Crystal & Symmetry & Functional & Volume [Å³ per atom] \\
\hline
orthorhombic Mg3 Ni1 O4 & Cmmm, No. 65 & r2SCAN+U & 9.2 \\
trigonal Br1 Gd1 Mn1 & P3̄m1, No. 164 & r2SCAN+rVV10 & 25.7 \\
tetragonal Cu2 Si1 Te4 & I4̄2m, No. 121 & r2SCAN+rVV10 & 27.0 \\
Ti3O3N2 & Cm & DFT (r2SCAN) & 11.5 \\
orthorhombic B3 Ni1 V1 & Cmcm, No. 63 & DFT (r2SCAN) & 7.8 \\
monoclinic Sc1 Te4 Tl2 Y1 & P2/m, No. 10 & r2SCAN+rVV10 & 32.6 \\
Mn3GaC2 & P63/mmc & DFT (r2SCAN) & 10.5 \\
tetragonal La5 Pt1 Ru2 & I4/mcm, No. 140 & DFT (r2SCAN) & 26.5 \\
monoclinic Bi3 O7 W1 & C2, No. 5 & r2SCAN+U & 14.8 \\
CrRh4CuAl2 & P4/mmm & DFT (r2SCAN) & 13.2 \\
rhombohedral IrI₃ (iridium(III) iodide) & R3̄, No. 148 & r2SCAN+rVV10 & 32.8 \\
triclinic Ba1 Sr6 & P1̄, No. 2 & DFT (r2SCAN) & 58.0 \\
tetragonal Ba1 Pt4 Si4 & I4/m, No. 87 & DFT (r2SCAN) & 18.5 \\
tetragonal Au1 Cs1 K2 O1 & P4/mmm, No. 123 & r2SCAN+rVV10 & 31.1 \\
CsAgFeCl6 & C2 & r2SCAN+U+rVV10 & 31.0 \\
tetragonal Ba1 Ge1 Ir1 Mg2 & P4/mmm, No. 123 & DFT (r2SCAN) & 24.7 \\